## InGeTe (No. 166), Sn dopant on an In site, site fraction 1/8
PBEsol+D3(BJ) results
remark: doubtful: it includes the strain energy of another functional's geometry
substitution energy: 0.60 eV

## YSc$_{2}$Pd$_{4}$Zn (No. 166), La dopant on an Y site, site fraction 1/4
BEEF-vdW results
remark: doubtful: it includes the strain energy of another functional's geometry
substitution energy: 0.45 eV

## corundum-type indium oxide, Li dopant on an In site, site fraction 1/12
HSE06 hybrid DFT results
substitution energy: 4.58 eV

## YCoGe (No. 129), Zr dopant on an Y site, site fraction 1/8
r2SCAN meta-GGA results
substitution energy: 0.18 eV

## Chevrel phase CeMo$_{6}$S$_{8}$, Cr dopant on a Mo site, site fraction 1/12
HSE06 hybrid DFT results
remark: doubtful: it includes the strain energy of another functional's geometry
substitution energy: 1.34 eV

## Nb2AgF12, Br substituting for F (site 3 of 6) in a sheet, 1 in 24
HSE06 hybrid DFT results
remark: doubtful: it includes the strain energy of another functional's geometry
substitution energy: 0.81 eV

## HfTi$_{2}$SiC$_{4}$ (No. 156), In dopant on a Ti site (site 1 of 2), site fraction 1/8
GGA-PBEsol results
substitution energy: 3.77 eV

## W3MoSe6Te2 (Pmm2), Sb substituting for Te, 1 in 4
r²SCAN+D3(BJ) results
substitution energy: 1.37 eV

## Ti$_{5}$C$_{3}$P$_{2}$ (No. 166), O dopant on a C site (site 1 of 2), site fraction 1/12
r2SCAN meta-GGA results
substitution energy: -3.49 eV

## Co$_{2}$AlSi$_{2}$ (No. 164), Ni dopant on a Co site, site fraction 1/18
r2SCAN meta-GGA results
substitution energy: -0.26 eV

## Ti$_{2}$Mn$_{2}$IrCoGe$_{2}$ (No. 115), Fe dopant on a Co site, site fraction 1/4
r2SCAN meta-GGA results
substitution energy: 0.41 eV

## MgCu2-type CePt$_{2}$, Ni dopant on a Pt site, site fraction 1/16
GGA-PBEsol results
substitution energy: 0.78 eV

## CaAgCu4 (F-43m), Hf substituting for Ca, 1 in 4
N12 results
substitution energy: 0.03 eV

## Na$_{2}$BeGeSe$_{4}$ (No. 82), Bi dopant on a Ge site, site fraction 1/4
HSE06 hybrid DFT results
remark: doubtful: it includes the strain energy of another functional's geometry
substitution energy: 1.45 eV

## UCu4Al8 (I4/mmm), Fe substituting for Cu, 1 in 8
TM results
remark: doubtful: it includes the strain energy of another functional's geometry
substitution energy: -0.56 eV

## Hf$_{5}$GaSb$_{3}$ (No. 193), Pb dopant on a Sb site, site fraction 1/12
MACE-MPA-0 (machine-learned potential) results
substitution energy: 1.08 eV